First-principles data

Compound  Space group  Theory  Remark  Result
Sr4AlGa3O10  Fmm2  TASK  doubtful  hole conductivity effective mass (directional harmonic mean) 1.449 m_0
VInO3  R-3  hybrid DFT (HSE06)  -  hole conductivity effective mass (directional harmonic mean) 3.030 m_0; highest spin moment of any atom 1.666 Bohr magnetons
TiGe2O6  P-31m  WC  -  hole conductivity effective mass (directional harmonic mean) 1.024 m_0
Mg2Hg2Zn3Te7  R3m  DFT-PBEsol  -  hole conductivity effective mass (directional harmonic mean) 0.194 m_0; VRH shear modulus G 15.81 GPa; Young's modulus (Voigt–Reuss–Hill average) 42.22 GPa; C11 67.57 GPa; C12 31.60 GPa
Ga2Al2BP5  R3m  optB88-vdW  -  hole conductivity effective mass (directional harmonic mean) 0.270 m_0
Cs4GaBr5  I4  DFT (r2SCAN)  doubtful  hole conductivity effective mass (directional harmonic mean) 2.768 m_0
Na2Li4PSb  Pmm2  mBJ  -  hole conductivity effective mass (directional harmonic mean) 0.509 m_0
CsK3BeBi2  R3m  DFT (r2SCAN)  doubtful  hole conductivity effective mass (directional harmonic mean) 1.881 m_0